Simulation summary

PdHf5Ca [#1] | DFT-r2SCAN | magnetic moment 0.00 μB per atom
SnGaSe2 [#156], (11-21) slab | r2SCAN+rVV10 (remark: may be polar) | surface energy 0.53 J/m²
AlCu3Te4 [#121] | the RPA on formation and cohesion (on r2SCAN's orbitals) | formation energy by the RPA -0.23 eV per atom | cohesive energy by the RPA 2.97 eV per atom
Ga17Cr4Ge4 [#87] | DFT-r2SCAN | volume 17.3 Å³ per atom
Ti8Co2ZnC8 [I4/mmm] | DFT-r2SCAN | bulk modulus 234 GPa
IrTiMg2K4O6F6 [#139] | r2SCAN+rVV10 | bulk modulus 120 GPa
CuNiFe2Y2Er2C4 [#115], (001) slab | DFT-r2SCAN | surface energy 2.10 J/m²
AlCd2LiTe4 [#82] | DFT-HSE06 | formation energy -0.72 eV per atom
GeNbO [#12] | DFT-r2SCAN | density 6.67 g/cm³ | energy above competing phases 292 meV/atom | cohesive energy 5.65 eV/atom | states at Fermi level 0.30 per eV per atom
Mn5Mo3Zr2Hf2 [#187] | DFT-r2SCAN | formation energy -0.15 eV per atom
Nb2Fe2Y2CaSr2As2N6S [#139] | DFT-r2SCAN | volume 16.7 Å³ per atom
Mg5Fe3H20 [I-4] | DFT-r2SCAN | magnetic moment 0.00 μB per atom
VZrTe4 [#11] | r2SCAN+rVV10 (remark: the magnetic order is undecided) | largest atomic moment 1.74 μB | magnetisation 0.00 T | size of the spin polarisation at Fermi level 0.00 % | lead of parallel spins over the best other order -1 meV per magnetic atom
Sc2Mn2Zn6Cd4LuTl3S18 [#166] | DFT-r2SCAN | formation energy -1.15 eV per atom
PtNiCo2 [#63] | DFT-r2SCAN | formation energy -0.10 eV per atom
VSc2N3 [#71] | DFT-PBEsol | bulk modulus 233 GPa
Sn3Ba3N4 [#5] | DFT-r2SCAN | density 5.36 g/cm³ | energy above competing phases 47 meV/atom | cohesive energy 4.08 eV/atom | states at Fermi level 0.22 per eV per atom
AgGe4As3 [#215], (110) slab | DFT-r2SCAN | surface energy 0.45 J/m²
V2GaO4 [#141] | r2SCAN+U | formation energy -2.37 eV per atom
W4La3PbO14 [#12] | r2SCAN+U | density 8.72 g/cm³
MoNbTi2 [#47] | DFT-r2SCAN (remark: the magnetic order is undecided) | magnetic moment 0.00 μB per atom
RhAlGaFeO6 [#156] | r2SCAN+U | volume 10.2 Å³ per atom
YCr [P6/mmm] | DFT-r2SCAN | volume 28.1 Å³ per atom
AlMn2NbC2 [#194], (10-12) slab | DFT-PBEsol | work function 4.11 eV